First-principles data

ZrTi2PbO6 (space group I-42m); MACE-MPA-0 (machine-learned potential); volume: 12 Å³ per atom
FeNiB2 (space group Amm2), -0.5% biaxial strain in the (001) plane; PET-OMat-S (machine-learned potential); volume: 8 Å³ per atom